DFT results

Compound & Symmetry & System & Functional & Remark & Result \\
\hline
double perovskite K$_{2}$NaAlH$_{6}$ & - & - & r²SCAN+rVV10 & - & cell volume per atom 13 Å3/atom \\
hexagonal TlLaO$_{3}$ & P6$_{3}$cm, hexagonal & - & HSE06 & - & theoretical lowest direct bandgap 2.48 eV \\
K4Ca4Mn8Sn3Sb5 & P4mm & double counting: fixed, bands: r2scan, kelvin: 600 & r²SCAN+DMFT at 600 K with a fixed double counting, paramagnetic, with an assumed rate for phonons & - & dc resistivity ρ at T = 600 K (DMFT) 1810 μΩ·cm; paramagnetic DMFT Seebeck coefficient at 600 K -36 uV/K \\
RbK3O & Pmma, orthorhombic & - & PBEsol & - & net spin moment 0.0 μB per atom \\
monoclinic Ba$_{4}$Bi$_{2}$Cd$_{2}$O$_{10}$(O$_{2}$) & Cm, monoclinic & (021) slab & r2SCAN & may be polar & surface energy per unit area 0.8 J/m² \\
BiW3Se6 & P-6m2 & - & r2SCAN & - & ρ 8.61 g/cm³; energy relative to competing phases 66 meV/atom; cohesive energy per atom 4.62 eV per atom; density of states at the Fermi level 0.10 per eV per atom \\
trigonal BiTeBr & P3m1, trigonal & - & r²SCAN+rVV10 & - & rigidity modulus 13 GPa; Young modulus 32 GPa \\
orthorhombic Sn$_{3}$Te$_{2}$Se & Pnma, orthorhombic & - & r²SCAN+rVV10 & - & ρ 6.23 g/cm³; energy relative to competing phases 17 meV/atom \\